crystal & space group & functional & B0 [GPa] \\
\hline
Ni3CuO & Pm-3m & r²SCAN & 176 \\